Calculated properties

Q: What does rev-vdW-DF2//r²SCAN+rVV10 give for the etch step *Sr + *OH + HF(g) + HF(g) → *Sr-F + HF(g) + H2O(g) (HF turning OH into H2O, with a second HF as the proton's relay, with its F going to Sr) on (001) face of tetragonal SrTiO$_3$, SrO-terminated and hydroxylated, with 3.3 OH bridging pairs of Sr and 3.3 lattice OH per nm² (1.21 nm² slab cell) (remark: not checked against measurements; the surface is metastable, as it has a lower form)?
A: The reaction energy from the separated reactants to the separated products, at the best site found is -0.75 eV.

Q: What does optB88-vdW//rev-vdW-DF2 give for the reaction Co(CH2CHCH2)(CO)3* → Co(CO)3* + CH2CHCH2* on Si-terminated CoSi2(111) precovered with 16.1 Si per nm² (1.49 nm² cell) (remark: the same calculation in rev-vdW-DF2 missed its lab check on clean surfaces' barriers; it binds differently on the clean surface; the clean surface's value is doubtful)?
A: The change in transition-state energy from the clean surface, with both energies relative to the gas is -0.06 eV.

Task: estimate the ωB97X-D3(BJ) result for the product complex of the gas-phase ligand exchange Ta(CH3)4Cl + Al(CH3)3 → Ta(CH3)5 + Al(CH3)2Cl (singlet).
Answer: d(Ta–Cl) for the bond broken by the reaction 2.55 Å, Mayer bond order (MBO) of the Ta–Cl bond cleaved during the reaction 0.57, d(Al–C) for the bond broken by the reaction 2.08 Å, Mayer bond order (MBO) of the Al–C bond cleaved during the reaction 0.65, r(Ta–C) for the bond made in the reaction 2.49 Å and Ta-C MBO (bond formed on reaction) 0.50

Q: What does a mean-field microkinetic model on r²SCAN+rVV10//rev-vdW-DF2 (worse than guessing on published processes) give for thermal ALD of Mo$_5$Si$_3$ on Si-terminated Mo$_5$Si$_3$(110) using MoF$_6$ and then Si$_3$H$_8$ (doses: 10 Pa for 2 s then 100 Pa for 10 s, with 5 s purges) (remark: this model missed its lab check; some by-products' volatility is assumed; saturation is unsure, as dense layers rebuild the surface; no growth of Mo5Si3; that may be false, as this functional puts deposition too far uphill)?
A: The net growth per cycle (GPC) of Mo at 100 °C is 0.00 atoms/nm² and the net growth per cycle (GPC) of Si at 100 °C is 0.00 atoms/nm².

Q: What does r²SCAN+rVV10 give for the reaction La-O + CH3OH → La-OCH3 + H-O of one molecule with one La-O bond in a-La$_2$Si$_2$O$_7$ (for one 2.36 Å bond chosen for a low-energy transition state, attacked La bonded to 6 O, leaving O bonded to 1 Si and 2 La at 101° and 165° to that bond) (remark: this method missed its lab check on reaction energies; a learned potential made the glass; other bonds change too; the search is unsure in glasses with a metal)?
A: The ΔE$_r$ with respect to the isolated gas molecule and the empty glass host (exothermic if < 0) is -0.70 eV.

Task: estimate the optB88-vdW//rev-vdW-DF2 result for SiClI* → SiI* + Cl* on the Si/Ti-terminated C54-TiSi$_2$(131) surface (lattice parameters a < b < c) (remark: not checked against measurements).
Answer: reaction energy E$_{rxn}$, non-interacting separate adsorbates -0.58 eV

Task: estimate the HSE06//r²SCAN+rVV10 result for the reaction S(surface) + HCl(g) + 1/2 H2(g) → Cl(surface) + H2S(g) on monolayer MoS2, after replacing 11.5 S per nm² by Cl (1.40 nm² cell) (remark: not checked against measurements).
Answer: mean reaction energy between 8.6 nm⁻² and this coverage 0.71 eV

Q: What does ωB97M-V/SMD//B3LYP-D4 give for the aqueous cleavage of the Ge-Ge bond of GeH(GeH3)2-GeH3 (a cluster model of germanium) by water (helped by NH3) (3 further explicit waters, etchant at 1 mol/L, direct path with no adduct) (remark: this method missed its lab check; ωB97M-V's barriers for Ge and SiGe are far above those from measured etch rates)?
A: The gas-phase electronic term ΔE‡_gas of the Gibbs energy of activation at 25 °C is 119.4 kJ/mol, the continuum solvation correction ΔΔG_solv to the free-energy barrier at 25 °C is -15.2 kJ/mol, the ΔZPE‡ at 25 °C is -9.3 kJ/mol, the thermal enthalpy contribution to the Gibbs free energy of activation at 25 °C is -0.1 kJ/mol and the −TΔS‡ at 25 °C is 53.4 kJ/mol.

Task: estimate the PBEsol result for rhodium aluminide (RhAl) in Pm$\bar{3}$m, cubic (under [100] uniaxial tensile stress).
Answer: true axial stress σ$_t$ under 1% tensile strain 2.30 GPa, true axial stress σ$_t$ under 2.5% tensile strain 4.31 GPa, true axial stress σ$_t$ under 5% tensile strain 6.22 GPa, true axial stress σ$_t$ under 7.5% tensile strain 9.00 GPa, true axial stress σ$_t$ under 10% tensile strain 11.6 GPa and true axial stress σ$_t$ under 12.5% tensile strain 14.2 GPa

Task: estimate the r2SCAN result for an In atom (bonded to 6 O at 2.18 to 2.36 Å) in amorphous In-Ga-O with In:Ga = 3:1 (non-defective cell, melt-quench realization 8) (remark: such values missed their lab check, which had only other elements; a learned potential made the glass).
Answer: C_Q(¹¹⁵In) -134 MHz and asymmetry parameter of the nuclear quadrupole interaction 0.76

Q: What does LAK on r²SCAN geometries give for an In atom (bonded to 5 O; 3.40 Å from the defect) at an O vacancy with one H 2.3 Å away (charge -1; as H on metal; the missing O was bonded to 3 In; the metals nearest to the vacant site are In at 1.5 Å, In at 1.9 Å, In at 2.3 Å, In at 3.1 Å and In at 3.5 Å) in amorphous In-Ga-Zn oxide (In:Ga:Zn = 10:1:1) (remark: such values missed their lab check, which had only other elements; a learned potential made the glass; it may ionize in a larger cell; metals trap two of the electrons, and in HSE06 such forms are almost never as stable as charge +1)?
A: The C_Q(¹¹⁵In) is 134 MHz.

Task: estimate the PBE0-D3(BJ)/SMD//B3LYP-D4 result for the MoO$_2$(OH)-NHMoO$_2$OH + H2O reaction (aq, Mo–N cleavage, cluster model of oxidized Mo nitride surface) (hydrolysis in pure water, 3 additional explicit water molecules) (remark: this method missed its lab check; includes the metal's uptake of water; the metal may hold too few waters; forms with a further bridge, which can be much lower, were left out).
Answer: ΔG$_{RC}$ relative to isolated reactants (T = 25 °C) -13.2 kJ/mol, free energy change from the separate reactants to the Mo-N bond-breaking transition state at 25 °C -10.8 kJ/mol and ΔG$_{PC}$ relative to isolated reactants (T = 25 °C) -74.7 kJ/mol

Task: estimate the HSE06 result for a defect pair of a nitrogen-for-oxygen substitution and hydrogen at an interstitial site in hafnon (hafnium orthosilicate) (lowest formation energy configuration for each q) (remark: not checked against measurements).
Answer: ΔE$_f$ (q = 0) at a hydrostatic volume change ΔV/V$_0$ = -1.5% 68 meV, ΔE$_f$ (q = 0) at a hydrostatic volume change ΔV/V$_0$ = +1.5% -66 meV, E$_{form}$(ε$_{biax}$ = -2%) − E$_{form}$(ε$_{biax}$ = 0), (001) plane, q = 0 136 meV, E$_{form}$(ε$_{biax}$ = +2%) − E$_{form}$(ε$_{biax}$ = 0), (001) plane, q = 0 -113 meV, E$_{form}$(ε = -1%) − E$_{form}$(ε = 0), uniaxial σ ∥ [100], q = 0, lowest-energy orientation 11 meV and E$_{form}$(ε = +1%) − E$_{form}$(ε = 0), uniaxial σ ∥ [100], q = 0, lowest-energy orientation -48 meV

Task: estimate the r2SCAN result for an In atom (bonded to 6 O; 2.66 Å from the defect) at interstitial H (charge -1; as H on metal; nearest metals In at 1.8 Å, In at 1.9 Å, In at 2.7 Å, In at 3.0 Å and Zn at 3.2 Å) in amorphous In-Ga-Zn-O (In:Ga:Zn = 3:2:1) (remark: not checked against measurements; a learned potential made the glass; usually not the lowest form at this charge; without the cell's charged background, about 0.2 eV higher per unit of positive charge; with the core hole its sign may differ).
Answer: In 1s binding energy shift without final-state effects, relative to the In average in the defect-free film 0.04 eV and initial-state chemical shift of the In 1s XPS binding energy from the same atom's defect-free value 0.09 eV

Task: estimate the r2SCAN result for a Zn atom (bonded to 4 O at 1.91 to 2.03 Å) in amorphous In-Ga-Zn oxide (In:Ga:Zn = 1:2:1) (defect-free, quenched sample 8) (remark: such values missed their lab check; a learned potential made the glass).
Answer: ⁶⁷Zn quadrupole coupling C_Q (eQV_zz/h) 31.0 MHz and asymmetry parameter of the nuclear quadrupole interaction 0.24

Task: estimate the r2SCAN result for an O atom (bonded to 3 Zn; 3.64 Å from the defect) at an O vacancy holding one H (charge +1; as H on metal; the missing O was bonded to 1 Ga and 3 Zn; nearest metals Ga at 1.8 Å, Zn at 2.0 Å, Zn at 2.3 Å, Zn at 2.8 Å and Ga at 3.4 Å) in amorphous In-Ga-Zn-O (In:Ga:Zn = 1:3:6) (remark: such values missed their lab check; a learned potential made the glass).
Answer: ¹⁷O quadrupolar coupling constant C_Q 3.12 MHz and asymmetry parameter of the nuclear quadrupole interaction 0.34

Q: What does ωB97M-V//ωB97X-D3(BJ) give for an intermediate of the gas-phase reaction Zr(N(CH3)2)4 + Si(NH2)4 → Zr(N(CH3)2)3(NH2) + Si(NH2)3(N(CH3)2) (singlet, with both the old and the new bonds; second reactant: a molecular model of an amino group; surface modeled: silicon nitride) (remark: not checked against measurements)?
A: The H$_{rel}$ (298 K, separated reactants as zero) is -73.3 kJ/mol.

Task: estimate the HSE06 result for a defect pair of a carbon-for-nitrogen substitution and a carbon-for-nitrogen substitution in zinc-blende boron nitride (charge +1, spin 1/2, about C2v symmetry, nucleus: B with 2 N at 1.51 Å and 2 C at 1.59 Å, 1.59 Å from the atom with the most spin).
Answer: nuclear quadrupole coupling constant of ¹¹B 0.88 MHz, nuclear quadrupole coupling asymmetry η 0.07, spin-up minus spin-down electron count in the atom's Voronoi cell -0.017 electrons, site-projected net spin of s character (PAW sphere) -0.002 electrons and net p-electron spin within the atom's projector augmented-wave sphere -0.020 electrons

Task: estimate the optB88-vdW//rev-vdW-DF2 result for SiH$_3$CH$_3$* → CH$_3$* + SiH$_3$* on Si-terminated Mo$_3$Si(110) with 8.9 preadsorbed Si atoms/nm² (slab cell with a surface area of 1.35 nm²) (remark: the same calculation in rev-vdW-DF2 missed its lab check on clean surfaces' barriers; the surface itself rearranges).
Answer: E$_a$ from the adsorbed reactant 1.50 eV, E$_a$,rev (from separately adsorbed products) 2.36 eV and transition-state level on the energy profile, with the gas-phase reactant as zero 1.03 eV

Q: What does DD-r²SCAN give for a defect pair of a carbon-for-silicon substitution and a carbon-for-silicon substitution in β-silicon nitride (total magnetic moment 0 μB for q = -2 and 1 μB for q = -3, metastable configuration at q = -2) (remark: it has rearranged away from the named sites; one charge is never the lowest (negative U); the carrier changes its orbital on the way; one vibration describes it poorly; from an extrapolated curve; such barriers missed their lab check, and real ones can be far lower)?
A: The ΔE$_b$ for electron capture, q = -2 (classical, from potential energy curves along the configuration coordinate) is 0.04 eV.

Q: What does r2SCAN give for tetragonal (P42/nmc) Hf0.5Zr0.5O2 with Ge on 6.25% of the cation sites and Ce on 6.25% of the cation sites (stress-free, one quasi-random Hf14Zr14Ge2Ce2O64 cell) (remark: not checked against measurements; the tetragonal cell is distorted, and is tetragonal only on average)?
A: The one third of the trace of the optical dielectric tensor is 4.98.

Task: estimate the r²SCAN+rVV10 on r²SCAN geometries result for amorphous ZrO$_2$ with one added Rh atom (in charge state 0, mean value across supercells) (remark: not checked against measurements; a learned potential made the glass).
Answer: migration barrier over 10 Å from the lowest-energy site 2.17 eV

Q: What does r²SCAN+rVV10 give for a top Hf atom (originally bonded to 6 F; already out on the surface, 6.3 Å from its lattice site) carrying 2 CH3CN on fluorine-terminated m-HfO$_2$($\bar{1}$11) with a F surface density of 18.3 nm⁻² (rebuilt surface geometry, in-plane cell area 1.31 nm²) (remark: the surface has many rebuilt forms, and lower ones may exist; the surface is metastable, as it has a lower form)?
A: The Bader atomic charge of Hf is 2.87 e, the sum of the Bader charges of the ligands is 0.20 e, the outward movement of the Hf atom is -0.05 Å, the shortest Hf–surface bond length is 2.14 Å and the CN of Hf to the surface (remaining bonds, excluding ligands) is 3.

Task: estimate the harmonic transition-state theory on optB88-vdW//rev-vdW-DF2 result for AlH(CH$_3$)$_2$* → AlH(CH$_3$)* + CH$_3$* on Al/Sc-terminated Al$_3$Sc(111) with 10.3 Sc/nm² preadsorbed (slab cell with a surface area of 1.16 nm²) (remark: the same calculation in rev-vdW-DF2 missed its lab check on clean surfaces' barriers; the program warned about an electronic state; it may split as it lands; further bonds break past the saddle).
Answer: decadic logarithm of the forward rate coefficient in s⁻¹ at 200 °C 12.1, decadic logarithm of the forward rate coefficient in s⁻¹ at 300 °C 12.3 and decadic logarithm of the forward rate coefficient in s⁻¹ at 400 °C 12.5

Task: estimate the HSE06 result for N on O's site near the interface of amorphous SiO2 on amorphous InGaZnO4 (5.5 Å into the amorphous SiO2 from interface 1, at a site bonded to 2 Si) (remark: one site in one model).
Answer: total spin magnetization in charge state +1 0.00 Bohr magnetons, shortest bond distance from the N atom, to a neighbouring O, charge state +1 1.550 Å and IAO charge of the N atom, charge state +1 -0.65 e

Q: What does LAK on r²SCAN geometries give for an O atom (bonded to 4 Zn; 2.75 Å from the defect) at interstitial H (charge -1; as H on metal; nearest metals Zn at 1.6 Å, Zn at 1.7 Å, Ga at 3.3 Å, Zn at 3.4 Å and Zn at 3.5 Å) in amorphous Ga-Zn-O with Ga:Zn = 1:5 (remark: such values missed their lab check; a learned potential made the glass; usually not the lowest form at this charge; includes a lasting rearrangement of the glass)?
A: The ¹⁷O quadrupolar coupling constant C_Q is -1.86 MHz.

Task: estimate the HSE06 result for Cd on Ga's site next to Ge on Ga's site in wurtzite GaN in P63mc (charge +1, spin 1/2, about C1 symmetry, nucleus: Ga with 4 N at 1.92 to 1.97 Å, 1.94 Å from the atom with the most spin) (remark: the isotropic part lacks core polarization).
Answer: ⁶⁹Ga A-tensor eigenvalue of least magnitude -91.0 MHz, intermediate-magnitude principal value of the ⁶⁹Ga hyperfine tensor -94.5 MHz and largest-magnitude principal value of the ⁶⁹Ga hyperfine tensor -95.7 MHz

Q: What does transition-state theory with Eckart tunneling on ωB97M-V//ωB97X-D3(BJ) give for the gas-phase ligand exchange NiH(tmeda)Cl + BH3 → NiH2(tmeda) + BH2Cl (tmeda: tetramethylethylenediamine) (remark: not checked against measurements; in ωB97M-V at 300 °C it's limited by the products' separation, so only an upper bound; a ground state's spin is unsure; needs a change of spin, so may be far slower; overstated, as the saddle lies below the reactants; the pair may be trapped as a complex)?
A: The log10 of the per-collision reaction efficiency for the triplet channel at 100 °C in the high-pressure limit is -7.4, the log10 of the per-collision reaction efficiency for the triplet channel at 200 °C in the high-pressure limit is -5.9, the log10 of the per-collision reaction efficiency for the triplet channel at 300 °C in the high-pressure limit is -5.0 and the log10 of the per-collision reaction efficiency for the triplet channel at 400 °C in the high-pressure limit is -4.3.

Q: What does r²SCAN on HSE06 geometries give for an iron-for-silicon substitution in zinc-blende Si$_{0.5}$Ge$_{0.5}$ in F$\bar{4}$3m, cubic (an ordered alloy, charge -2, spin 2, about Td symmetry, nucleus: Ge with 4 Si at 2.40 Å, 9.09 Å from the atom with the most spin, mean of 12 alike)?
A: The spin-up minus spin-down electron count in the atom's Voronoi cell is -0.002 electrons.

Task: estimate the PBEsol result for interstitial S in rutile GeO2 in P42/mnm (in the lowest form on its migration path) (remark: a rival form or path lies close; not checked against measurements).
Answer: minimum principal component of the elastic dipole tensor, charge state +2, Fermi level at the valence band maximum (positive for expansion) 23.9 eV, intermediate principal value of the elastic dipole tensor (positive = expansive) for charge state +2, Fermi level at the VBM 28.8 eV and maximum eigenvalue of the elastic dipole tensor P$_{ij}$ for q = +2 and E$_F$ = E$_{VBM}$ (positive = expansive) 33.7 eV

Task: estimate the r2SCAN result for Mn on N's site in TaN in P-62m.
Answer: Bader charge on Mn -0.65 e, μ(Mn) 0 Bohr magnetons, trace of the relaxation volume tensor 10.1 Å³, minimum Mn-Ta distance 2.11 Å and minimum Mn-N distance 2.13 Å

Q: What does harmonic transition-state theory on optB88-vdW//rev-vdW-DF2 give for the elementary step H$_2$* → 2 H* on the Al/Ni-terminated (110) surface of NiAl bearing 14.9 preadsorbed H per nm² (slab cell with a surface area of 0.94 nm²) (remark: the same calculation in rev-vdW-DF2 missed its lab check on clean surfaces' barriers; DFT didn't follow the whole path)?
A: The decadic logarithm of the forward rate coefficient in s⁻¹ at 200 °C is 5.6, the decadic logarithm of the forward rate coefficient in s⁻¹ at 300 °C is 6.4, the decadic logarithm of the forward rate coefficient in s⁻¹ at 400 °C is 7.0 and the log10 of the reactive uptake coefficient at 300 °C, excluding site blocking by the layer is -4.5.